Computed values

## hydroxylated α-quartz SiO$_2$(0001) (9.7 geminal OH/nm²), Ta atom (bonded to 5 Cl, and to O of the surface) of intact adsorbed TaCl5, coverage 0.70 × 10¹⁴ cm⁻²
PBEsol ΔSCF on r²SCAN+rVV10 geometries results
remark: not checked against measurements; less sure for a transition metal in a compound
Ta 4f7/2 binding energy shift relative to Ta bonded to 5 Cl in gas-phase TaCl$_5$: -0.88 eV

## bare, distorted (100) surface of cubic TaN, surface Ta atom (bonded to 5 N, and to Cl of the adsorbate; 0.6 Å below the adsorbate-free surface's top heavy atom; one of 2 alike) beside intact adsorbed AlCl3, coverage 0.65 × 10¹⁴ cm⁻²
r²SCAN ΔSCF on r²SCAN+rVV10 geometries results
remark: its lab check passed, but had no case like this; the thin slab distorts; the surface is metastable, as it has a lower form; the slab is probably too thin, so it may be 0.4 eV off
ΔE$_B$(Ta 4f7/2) relative to the substrate line: -0.11 eV
initial-state term of ΔE$_B$(Ta 4f7/2) relative to the substrate line: -0.21 eV
final-state relaxation term in BE(Ta 4f7/2) − BE(substrate Ta 4f7/2): 0.10 eV